1. zinc-blende GaP [F-43m], Tc on Ga's site, charge -1, spin 1/2, about C3v symmetry, nucleus: Tc with 4 P at 2.29 to 2.33 Å, part of the defect and with the most spin: HSE06 (remark: not checked against measurements) ⁹⁹Tc nuclear quadrupole coupling constant (NQCC), eQV_zz/h 43.6 MHz, EFG asymmetry (V_xx − V_yy)/V_zz 0.00
2. gas-phase protolysis YCp3 + HCOOH → Y(HCOO)Cp2 + CpH: ωB97M-V//ωB97X-D3(BJ) (remark: this method missed its lab check on transition metals' reaction enthalpies) ΔH_r(T = 298 K) -76.9 kJ/mol, reaction Gibbs energy Δ_rG at 100 °C and 1 bar -88.3 kJ/mol, reaction Gibbs energy Δ_rG at 200 °C and 1 bar -91.0 kJ/mol, reaction Gibbs energy Δ_rG at 300 °C and 1 bar -93.5 kJ/mol, reaction Gibbs energy Δ_rG at 400 °C and 1 bar -96.0 kJ/mol
3. bare (110) surface of RuAl, ordered monolayer of the thiol C6H5F9S (R-SH → RS* + ½ H2, R = 1H,1H,2H,2H-perfluorohexyl), surface density 2.28 molecules per nm², 2 in each cell: BEEF-vdW on rev-vdW-DF2 geometries (remark: this kind of calculation missed its lab check; r2SCAN+rVV10's magnetism here may be an artefact; such changes were mostly too negative) work-function modification Δϕ due to the coating 0.06 eV
4. wet-etch step in which aqueous HF2⁻ breaks the Si-H bond of SiGeSn (modeled as the cluster Si(SiH3)(SnH3)(OH)-H), 3 additional explicit H₂O, etchant at 1 mol L⁻¹, associative reaction path: LC-ωPBE-D3(BJ)/SMD//B3LYP-D4 (remark: this method missed its lab check) free energy of activation ΔG_act (25 °C, max. rise from reactants or any prior minimum) 66.4 kJ/mol, lg(k/s⁻¹) per bond from Eyring theory at 25 °C and c(etchant) = 1 mol/L 1.2
5. stibnite antimony(III) sulfide [No. 62], Rh(Sb) defect, Wyckoff position 4c, coordinated by 5 S at an average distance of 2.70 Å: r2SCAN+rVV10 (remark: this charge state isn't settled) nearest-neighbour Rh–S distance, charge state +2 2.24 angstrom, magnitude of the Rh displacement from its lattice site for defect charge +2 0.45 angstrom, nearest-neighbour Rh–S distance, charge state +1 2.25 angstrom, magnitude of the Rh displacement from its lattice site for defect charge +1 0.36 angstrom, nearest-neighbour Rh–S distance, charge state 0 2.25 angstrom, magnitude of the Rh displacement from its lattice site for defect charge 0 0.33 angstrom
6. the gas-phase ligand exchange GeH2Cl2 + SiH4 → GeH3Cl + SiH3Cl: transition-state theory with Eckart tunneling on PW6B95-D3(BJ)//ωB97X-D3(BJ) (remark: not checked against measurements) log₁₀ of the rate coefficient in cm³ molecule⁻¹ s⁻¹ at 100 °C in the high-pressure limit -34.4, log₁₀ of the rate coefficient in cm³ molecule⁻¹ s⁻¹ at 200 °C in the high-pressure limit -29.8, log₁₀ of the rate coefficient in cm³ molecule⁻¹ s⁻¹ at 300 °C in the high-pressure limit -26.8, log₁₀ of the rate coefficient in cm³ molecule⁻¹ s⁻¹ at 400 °C in the high-pressure limit -24.6
7. amorphous In-Ga-Zn oxide (In:Ga:Zn = 3:2:1), O atom (neighbours Ga at 1.88 Å (which has 4 O), In at 2.09 Å (6 O), In at 2.28 Å (5 O)), defect-free, quenched sample 5, 1 eV broadening, energy scale calibrated to ZnO's measured peak: r2SCAN with half a core hole (remark: not checked against measurements; a learned potential made the glass) X-ray absorption cross-section σ at O K-edge peak 1 of 3 1.11 Mb, σ_abs at O K-edge peak 2 of 3 0.97 Mb, oxygen K-edge X-ray absorption cross section at peak 3 of 3 0.36 Mb
8. disilicon dinitride oxide (Si2N2O) [No. 36], Bi(Si) defect, charge -2, spin 1/2, about C1 symmetry, nucleus: Si with 1 O at 1.63 Å and 3 N at 1.64 to 1.79 Å, 2.95 Å from the atom with the most spin: DD-PBE0 on HSE06 geometries (remark: this charge is never the stable one) Voronoi spin population of the atom 0.007 electrons
9. reaction TiCpCl3* → TiCpCl2* + Cl* on Al-terminated γ-TiAl(110) precovered with 6.6 H per nm², A = 1.37 nm²: harmonic transition-state theory on RPBE//rev-vdW-DF2 (remark: counts from the reactant's rearranged layer; the top may be too high, as its layer is in a higher form than the reactant's; may be too fast, as any rise to the separated fragments isn't counted) log₁₀ of the reaction probability per gas-surface collision at 300 °C, without blocking by the layer -1.2
10. (0001)-oriented α-Al2O3 with a hydroxylated surface (15.3 bridging OH sites/nm²), band of the O-H stretch of hydrogen-bonded OH bonded to two Al and Hf (one mode per cell) at the reacting site after the step O-H* + O-Hf(OH)3* → (O)2Hf(OH)2* + H2O (earlier: HfCl4 binds at O-H and loses Cl as HCl, then H2O replaces the grafted group's Cl with OH, releasing HCl (three times)), simulation cell of 1.4 nm²: rev-vdW-DF2 (remark: such values missed their lab check in r2SCAN+rVV10; the product may have lower forms) harmonic wavenumber 3317 1/cm
11. monoclinic ZrO2 [P21/c], Ca on Zr's site next to Ta on Zr's site, charge 0, spin 1/2, about C1 symmetry, nucleus: O with 2 Zr at 2.01 Å and 1 Ca at 2.31 Å, 2.89 Å from the atom with the most spin: HSE06 (remark: this charge is never the stable one) N_p↑ − N_p↓ in the atom's PAW sphere 0.019 electrons
12. gas-phase TS for protolytic formation of Si(CH3)3(SCH3) from Si(CH3)4 and CH3SH with release of CH4, singlet pathway: ωB97X-D3(BJ) interatomic distance R(Si-C) of the cleaving bond 2.21 angstrom, Mayer bond order (MBO) of the Si–C bond being broken 0.54, interatomic distance R(H-S) of the cleaving bond 1.79 angstrom, Mayer bond order (MBO) of the H–S bond being broken 0.36, forming Si–S bond length 2.65 angstrom, Mayer bond order of the developing silicon–sulfur bond 0.48
13. monoclinic HfO2 [P21/c], Sr on Hf's site next to W on Hf's site, charge -2, spin 1, about C1 symmetry, nucleus: Hf with 7 O at 2.04 to 2.24 Å, 3.53 Å from the atom with the most spin: HSE06 Voronoi spin population of the atom 0.003 electrons, integrated d spin density inside the atomic PAW sphere 0.003 electrons
14. interstitial oxygen in amorphous InGaZnO4: DD-PBE0 (remark: a learned potential made the glass; not checked against measurements; it may sooner change its charge at most sites; a lower hop is often missed) standard deviation over sites of the lowest single-hop barrier (charge 0, the O-O bond passes to another pair of O) 0.20 eV
15. wurtzite gallium(III) nitride, B(Ga)–In(Ga), q = +1, S = 1/2, approximately C1 symmetry: PBEsol on HSE06 geometries total spin population on the B atoms 0.00 electrons, total spin population on the Ga atoms 0.00 electrons, total spin population on the In atoms 0.00 electrons, total spin population on the N atoms 1.00 electrons
16. zinc-blende ZnTe, Al(Zn)–V(Zn), Cs geometry, charge q = -1: HSE06 at r2SCAN's lattice average distance between the defect Al and its 4 neighbouring Te atoms in a supercell of 64 lattice sites sampled at a single k-point 2.636 angstrom
17. a-Al2O3-coated a-InGa3Zn2O8, Al atom (bonded to 5 O at 1.80 to 1.99 Å; 3.2 Å from the defect's centre; 0.1 Å into the amorphous InGa3Zn2O8 from the interface) at an O vacancy with added S (charge +2; 1.4 Å into the amorphous InGa3Zn2O8 from the interface) in a stack: PBEsol ΔSCF on HSE06 geometries (remark: atoms' shifts narrowly missed their lab check; one small model of the interface; includes a wider rearrangement of the stack; an unsure alignment; atoms move off their sites; the frozen core made Al's shifts 12% off in test molecules) Al 2p CLS vs. the same atom with the defect absent 1.01 eV, Al 2p chemical shift due to initial-state effects, relative to the same atom in the defect-free system 1.13 eV, final-state (screening) contribution to the Al 2p binding energy shift relative to the same atom in the defect-free structure -0.12 eV
18. carbon (C) [No. 227], Co(C) defect, spin-polarized, total moment 1 μB at charge state 0 and 2 μB at charge state -1: HISS mass-weighted lattice relaxation ΔQ between the 0 and -1 charge states 0.86 amu^½ Å, maximum displacement of any atom between the q = 0 and q = -1 geometries 0.09 angstrom
19. the gas-phase protolysis GeH4 + CH3CH(CH3)OH → GeH3OCH(CH3)2 + H2: ωB97X-D3(BJ) length of the reacting Ge–H bond in the first reactant 1.53 angstrom, Mayer bond order of the first reactant's reacting germanium–hydrogen bond 0.96, Hirshfeld charge of Ge in the first reactant 0.24 e, r(H-O) for the reacting bond of reactant 2 0.96 angstrom, H–O Mayer bond order in the second reactant (reacting bond) 0.98
20. CH3CH(CH2)CH3 adsorbed on Al-terminated D023-ZrAl3(110): rev-vdW-DF2 (remark: this method missed its lab check) formation energy with CH4(g) and H2(g) as reference states 2.01 eV
21. V_O near the interfaces of a HfO2/SiO2 bilayer on Si(001), 0.1 Å into the amorphous HfO2 from interface 3, the second interface of SiO2 with HfO2, at a site bonded to 2 Hf + 1 Si, Fermi level at the VBM of Si, against O2 molecules: HISS (remark: one site in one model; a lower structure may be missing; not checked against measurements) E^f (q = +2) 5.44 eV
22. a regular Si-Si bond with added O near the interface of SiO2 on Si(001), 0.2 Å into the amorphous SiO2 from interface 2: HSE06 (remark: one site in one model; shallow levels aren't counted) stable charge q for E_V ≤ E_F ≤ E_C of Si 0.00 e
23. the aqueous cleavage of the Si-N bond of SiF3-NHBH2 (a cluster model of SiBN) by water, 3 further explicit waters, in pure water, associative path: ωB97M-V/SMD//B3LYP-D4 (remark: this method missed its lab check; no saddle was found, so a constrained structure stands in for it; in ωB97M-V/SMD it lies below a neighboring minimum, so is no barrier from that side) Gibbs energy of activation Δ‡G for TS1 measured from the isolated reactants (formation of the Si-O bond, 25 °C) 21.5 kJ/mol
24. W(110) precovered with 0.5 ML O in threefold hollow sites (2×1), with 3.5 F/nm² then adsorbed, reaction F(g) → F(surface), cell area 1.13 nm²: RPBE//r2SCAN+rVV10 (remark: r2SCAN+rVV10 missed its lab check) average reaction energy from zero to this coverage -4.30 eV